Calculated properties

formula	space group	case	experiment	theory	remark	E<sub>f</sub> [eV/atom]
CoNiTe<sub>4</sub>	P-3m1	(2,2) superlattice	-	AM05	-	-0.11
HfZrTi2Nb2N6	P3m1	1 + 1 superlattice	-	PET-OMAD-S (machine-learned potential)	-	-1.69
Pd2SiGe	Pmc21	1 + 1 superlattice	-	PBE	doubtful: it includes the strain energy of another functional's geometry	-0.46
Sn6SiGe	P-4m2	1 + 1 superlattice	-	PBEsol	-	0.07
Si<sub>2</sub>TaZr	Pmn2<sub>1</sub>	-	-	PBE	-	-0.68
SnPbZrRuO6	R3m	1 + 1 superlattice	-	r2SCAN	doubtful: it includes the strain energy of another functional's geometry	-1.93
ordered Hf<sub>0.5</sub>Ti<sub>0.5</sub>SeTe<sub>0.5</sub>S<sub>0.5</sub>	P3m1	(2,2) superlattice	-	PBE+D3(BJ)	-	-1.17
TaInS2	P-6m2	-	-	rSCAN	doubtful: it includes the strain energy of another functional's geometry	-1.04
Cl<sub>4</sub>Hf	P2/c	-	formation enthalpy = -237 kcal/mol (298 K)	MACE-MPA-0+D3(BJ) (machine-learned potential)	-	-2.07
AlIr<sub>2</sub>MgY<sub>2</sub>	Pmma	(2,2) superlattice	-	PBEsol	-	-0.64
ordered Hf<sub>0.5</sub>Zr<sub>0.5</sub>Co<sub>2</sub>	F-43m	(1,1) superlattice	-	vdW-DF2	-	-0.31
ordered SnPbSSe<sub>0.5</sub>Te<sub>0.5</sub>	Pm	(2,2) superlattice	-	PET-OMAD-S (machine-learned potential)	-	-0.43